Calculated properties

crystal & symmetry & case & method & remark & result \\
\hline
Si2N2O & Cmc21 & C on N's site next to P on Si's site, charge +1, spin 1/2, about C1 symmetry, nucleus: P with 1 O at 1.56 Å, 2 N at 1.63 to 1.65 Å and 1 C at 1.73 Å, part of the defect, 1.73 Å from the atom with the most spin & r2SCAN on HSE06 geometries & - & net spin on the atom (in its Voronoi cell) 0.014 electrons \\
bare wurtzite ZnO(10-10) & - & O atom (in C2H3O2; bonded to C, and to Zn of the surface; one of 2 alike) of reacted acetic acid (split into C2H3O2 (on Zn) and H (on O)), coverage 0.75 per nm² & HSE06 ΔSCF on r2SCAN+rVV10 geometries & not checked against measurements; other products may be lower & core-level O 1s binding-energy shift (relative to O bonded to C in gaseous AcOH) -1.24 eV \\
BN & F-43m & C on B's site next to S on N's site, charge +1, spin 1/2, about C3v symmetry, nucleus: N with 4 B at 1.53 to 1.58 Å, 4.39 Å from the atom with the most spin, mean of 3 alike & DD-PBE0 on HSE06 geometries & - & isotropic ¹⁴N hyperfine coupling a 4.20 MHz; axial ¹⁴N hyperfine coupling b (A∥ = a + 2b) 0.45 MHz; net spin on the atom (in its Voronoi cell) 0.010 electrons \\
4H-CSi & - & Mg-on-Si substitution adjacent to a Si vacancy, Si_k–Si_k site pair, M(q = 0) = 0 μ_B, M(q = -1) = 1 μ_B, with the q = -1 state metastable & HSE & the same atoms are lower as another defect; the spin is unsure; may be a broken-symmetry spin state; such barriers missed their lab check, and real ones can be far lower & classical capture barrier from the configuration-coordinate curves (electron capture at charge 0) 2.37 eV; Marcus capture barrier (electron capture at charge 0) 0.81 eV; Marcus capture barrier (hole capture at charge -1) 1.03 eV \\
rhombohedral Bi2Te3 & R-3m & H-on-Te substitution, 6c site, 3 Bi and 2 Te neighbors at an average distance of 3.36 Å & r2SCAN+rVV10 & - & Bader charge of the H atom (defect charge +1) -0.34 e; Bader charge of the H atom (defect charge -3) -0.28 e \\
amorphous Ga-Zn-O with Ga:Zn = 1:1 & - & Ga atom (bonded to 4 O; 3.54 Å from the defect) at interstitial H (charge +1; as a hydroxyl; nearest metals Ga at 2.4 Å, Zn at 2.6 Å, Ga at 2.7 Å, Zn at 2.9 Å and Ga at 3.1 Å) & r²SCAN & not checked against measurements; a learned potential made the glass; without the cell's charged background, about 0.2 eV higher per unit of positive charge; with the core hole its sign may differ & initial-state Ga 1s binding-energy shift (relative to its element's mean in the defect-free film) 0.10 eV; initial-state Ga 1s binding-energy shift (relative to the same atom without the defect) 0.03 eV \\
β-Si3N4(0001) covered with NH2 (6.0 nm⁻²) and NH (6.0 nm⁻²) & - & band of the scissor of NH2 bonded to Si (4 modes per cell) at the reacting site before the step N-H* + HfCl4 → N-HfCl3* + HCl, A_cell = 1.5 nm² & rev-vdW-DF2 & such values missed their lab check in r2SCAN+rVV10 & harmonic wavenumber (intensity-weighted mean) 1481 cm-1 \\
amorphous SiO2 with 4.1 F per nm² & - & etch step (*O)2SiF2 + Cl(g) → (*O)SiClF2 + *O• (Cl• breaking the Si-O back bond, from the Si side), at a site where one Si atom starts bonded to F at 1.56, F at 1.58, O at 1.60, O at 1.61 Å, 1.45 nm² cell & HSE06-D3(BJ)//r2SCAN+rVV10 with a CCSD(T) cluster correction & not checked against measurements; one patch of a glass that a learned potential made; one site of one small amorphous model; the surface is metastable, as it has a lower form; without the halogen atom's spin-orbit coupling & adsorption energy before reaction (negative if bound) -0.17 eV; reaction energy (from the separated reactants to the product) 1.48 eV \\
bare (110)-oriented copper surface & - & ordered monolayer of the thiol C18H38S (R-SH → RS* + ½ H2, R = octadecyl), molecular coverage 5.58 nm⁻², 1 per periodic cell & rev-vdW-DF2 & not checked against measurements & work function of the uncoated surface 4.72 eV \\
amorphous In-Ga-O with In:Ga = 2:1 & - & Ga atom (bonded to 5 O; 2.98 Å from the defect) at an O vacancy holding one H (charge -1; as H on metal; the missing O was bonded to 2 In and 1 Ga; nearest metals Ga at 1.9 Å, In at 2.1 Å, In at 2.3 Å, In at 3.2 Å and Ga at 3.3 Å) & HSE06 on r2SCAN geometries & such values missed their lab check; a learned potential made the glass; metals trap two of the electrons, and in HSE06 such forms are almost never as stable as charge +1 & quadrupole coupling C_Q of ⁷¹Ga 9.8 MHz \\
initially unpassivated ZrN(100) with fluorine adsorbed to an areal density of 1.2 atoms/nm² & - & reaction F(g) → F(surface), A = 0.84 nm² per surface cell & rev-vdW-DF2//r2SCAN+rVV10 & not checked against measurements & mean reaction energy (from zero up to this coverage) -6.09 eV \\
gaseous LuMe3 & - & name: trimethyllutetium & binary-encounter-Bethe (BEB) theory on G0W0 levels//ωB97X-D3(BJ) & not checked against measurements & peak total electron-impact ionization cross section 15.7 Å²; electron energy at the peak of the ionization cross section 72 eV \\
wurtzite GaN & P63mc & Mn on Ga's site next to Zn on Ga's site, charge -1, spin 2, about Cs symmetry, nucleus: Ga with 4 N at 1.91 to 1.96 Å, 3.17 Å from the atom with the most spin, mean of 2 alike & DD-PBE0 on HSE06 geometries & - & quadrupole coupling eQVzz/h of ⁶⁹Ga -7.79 MHz; net spin on the atom (in its Voronoi cell) 0.014 electrons \\
oxygen interstitial close to the amorphous HfO2/amorphous Al2O3 interface & - & 1.9 Å from interface 1 in the amorphous Al2O3 layer, with 1 Al and 2 Hf nearest neighbors at charge +2 versus 2 Al and 1 Hf at charge -2 & r²SCAN & one site in one model; a metastable level in HSE06; the defect moves or rebonds away from this site; its depth differs with its charge; the same calculation in HSE06 missed its lab check & transition level above valence band of amorphous HfO2 (0/-1) 2.05 eV \\
polar orthorhombic (space group No. 29) Hf0.5Zr0.5O2 co-substituted with Al (3.12% of cation sites) and Gd (3.12% of cation sites) plus compensating O-site vacancies (1.56% of O sites) & - & zero stress, one Hf15Zr15AlGdO63 special quasirandom structure (SQS) & GGA-PBEsol & - & mean static permittivity (at fixed strain) 24.5; static permittivity along the long axis a (at fixed strain) 20.6; static permittivity along b (at fixed strain) 26.6; static permittivity along the polar axis c (at fixed strain) 26.3 \\
ZnO:Mn (33.3 cat%), layered hexagonal structure with the layers fixed flat & - & zero stress, one Zn32Mn16O48 special quasirandom structure (SQS) & r2SCAN+rVV10 & - & volume per cation site 23.28 Å³; c/a ratio 1.279; net spin moment of the cell (from a start with parallel spins) 79.5 μB \\
HfN & Fm-3m & V_Hf–C complex, 1 N neighboring C, with off-lattice displacement of host N & RPBE on rescaled r2SCAN geometries & not checked against measurements & binding energy of interstitial C to the vacancy (positive if they attract, without zero-point energy) 0.65 eV; binding energy of interstitial C to the vacancy (positive if they attract, with zero-point energy from r2SCAN) 0.62 eV \\
the reaction Rh(CH2CHCH2)(CO)2* → Rh(CH2CHCH)(CO)2* + H* on Si-terminated MnP-type RhSi(011) (axes b < a < c) precovered with 12.6 Si per nm² & - & 1.58 nm² cell & RPBE//rev-vdW-DF2 & the surface itself rearranges; the search may have missed a lower arrangement of the layer; it binds differently on the clean surface & energy of the transition state less that on the clean surface, both relative to the gas 0.60 eV \\
a shorted capacitor of wurtzite AlN (0001) between Pt(111) electrodes & - & 8 cation planes thick, fcc Pt strained to fit the film, single domain, with 1/3 F added for each outermost cation at its top interface, polarized away from the top interface & RPBE on r2SCAN+rVV10 geometries & not checked against measurements; an interface reacted; an electrode reconstructed in the reference capacitor; includes any change in the interface's reconstruction & energy change from the stoichiometric interface (relative to F2 at 0 K, uncorrected) -1.27 eV per F added \\
amorphous In-Ga-Zn oxide (In:Ga:Zn = 3:2:1) & - & Ga atom (bonded to 5 O; 3.55 Å from the defect) at interstitial H (charge -1; as H on metal; nearest metals Zn at 1.7 Å, Zn at 1.8 Å, Ga at 3.1 Å, Zn at 3.1 Å and Ga at 3.2 Å) & LAK on r2SCAN geometries & such values missed their lab check; a learned potential made the glass; usually not the lowest form at this charge & quadrupole coupling C_Q of ⁷¹Ga -6.2 MHz \\
rutile (O2Ti) & - & Hg-on-Ti substitution, spin-polarized, total moment 0 μB at charge state +2 and 1 μB at charge state +1 & HISS + one-dimensional multiphonon theory with HSE06 coupling & one charge is never the lowest (negative U); depends on the cell's size; other routes probably dominate; such values missed their lab check badly, and real capture can be far faster & direct multiphonon capture cross-section at 300 K (electron capture at charge +2) 6.9e-20 cm² \\
Mo3Si & Pm-3n & Cr3Si structure, sheared on the (011) plane in the [100] direction, all other stresses zero & r²SCAN & - & strain energy (at 21% shear strain) 222.2 meV/atom; strain energy (at 24.5% shear strain) 292.0 meV/atom \\
excess Ni atom in non-crystalline ZnSnO3 & - & q = +2 e, averaged over the simulation cells & DD-PBE0 on r2SCAN geometries & not checked against measurements; a learned potential made the glass; a lower path may be missing & barrier to migrate 10 Å from its lowest site 2.03 eV \\
the gas-phase abstraction B(CH3)3 + OH → B(CH2)(CH3)2 + H2O & - & - & r2SCAN-D4//ωB97X-D3(BJ) & the same calculation in ωB97M-V missed its lab check on activation energies & activation enthalpy at 298 K (from separated reactants, doublet path) -24.0 kJ/mol \\